Calculated properties

1. Pt6CuZn3 (P21/m, No. 11): r2SCAN Drude plasma energy ħΩ_p 3.09 eV, RMS Fermi velocity 3.10 ×10⁵ m/s, ρλ 18.7 ×10⁻¹⁶ Ω m², smallest intraband plasma frequency 2.55 eV, maximum Drude plasma frequency 3.47 eV, ρλ product along the best axis 15.2 ×10⁻¹⁶ Ω m²
2. HfTiCSe (P63mc): r2SCAN magnitude of e²qQ/h at the Ti site 5.15 MHz, highest zero-field quadrupole resonance frequency of the Ti nuclei 1.10 MHz, electric field gradient Vzz at C 0.29 ×10²¹ V/m², ηQ(C) 0.00, electric field gradient Vzz at Se 7.57 ×10²¹ V/m², ηQ(Se) 0.00
3. ZnGa12Al6 (R-3, No. 148): r2SCAN shortest Ga–Al bond length 2.66 angstrom, shortest Zn–Al bond length 2.77 angstrom
4. Sr2CrSnO6 (P4/mmm, No. 123): r2SCAN+U distance to the convex hull 65 meV per atom, mass density 5.95 g cm⁻³, heat of formation with spin-orbit effects included -2.550 eV/atom
5. SrAg2Ta2O7 (Immm): r2SCAN ΔE(VB1–VB2) 0.16 eV
6. Hf3Pd2PtAl3 (P-6, No. 174): r2SCAN average atomic basin volume of hafnium from Bader analysis 14.1 Å3, average atomic basin volume of palladium from Bader analysis 27.2 Å3, average atomic basin volume of platinum from Bader analysis 28.9 Å3, average atomic basin volume of aluminum from Bader analysis 10.1 Å3
7. YPd8In2 (C2/m, No. 12): r2SCAN number of electrons in occupied 5p states per In atom 2.0, EF-referenced center of mass of the occupied In 5p partial DOS -3.65 eV
8. V2WRu (P4/mmm, No. 123): r2SCAN shortest V–Ru bond length 2.62 angstrom, shortest V–W bond length 2.63 angstrom
9. Ca2Au4GaAl3 (P-4m2, No. 115): r2SCAN 3d-projected local density of states at the Fermi level per eV per calcium atom 0.42, 5d-projected local density of states at the Fermi level per eV per gold atom 0.089, 4s-projected local density of states at the Fermi level per eV per gallium atom 0.037, 4p-projected local density of states at the Fermi level per eV per gallium atom 0.45, 3p-projected local density of states at the Fermi level per eV per aluminum atom 0.50
10. NiPt2 (C2/m): r2SCAN largest on-site spin moment (sphere-integrated) 1.09 Bohr magnetons
11. NbCoAu (I4mm, No. 107): r2SCAN shortest Nb–Co bond length 2.62 angstrom, shortest Nb–Au bond length 2.72 angstrom
12. CrB (Cmcm, No. 63): r2SCAN magnetization M 0.0 Bohr magnetons per atom
13. Ca5Pt4 (C2/m): r2SCAN shear elastic modulus 22.7 GPa, Young's modulus E 60.6 GPa, lateral contraction ratio ν 0.34, mass density 7.58 g cm⁻³, B 61.4 GPa, universal anisotropy factor AU 0.78
14. Ta4Nb2Mo (P-1): r2SCAN real permittivity ε′ at 633 nm -2.2, imaginary relative permittivity (2nk) at 633 nm 17
15. Rb3Na3ZnF8 (R-3m): r2SCAN magnitude of e²qQ/h at the Na site 2.71 MHz, highest zero-field quadrupole resonance frequency of the Na nuclei 1.36 MHz, electric field gradient Vzz at Zn 1.65 ×10²¹ V/m², ηQ(Zn) 0.00, magnitude of e²qQ/h at the Zn site 4.88 MHz, highest zero-field quadrupole resonance frequency of the Zn nuclei 1.46 MHz
16. La2Pt6GaB (I4mm, No. 107): r2SCAN shear elastic modulus 48.8 GPa, Young's modulus E 132 GPa, lateral contraction ratio ν 0.35, mass density 13.9 g cm⁻³, B 150 GPa, universal anisotropy factor AU 0.02